v2-sregTM run on SrWGaO5 (space group C2/c), tantalum dopant on a tungsten site (Ta_{W}), 1-in-4 replacement finished: density of states within about 0.4 eV of the Fermi level = 0.281 states/eV per atom